Calculated properties

## tetratin triphosphide (No. 166)
Ziman's formula (on r²SCAN's electron-phonon coupling, with PBEsol's spin-orbit correction) results
temperature coefficient of the phonon-limited resistivity at 300 K (r2SCAN, with any spin-orbit correction): 0.366 % per K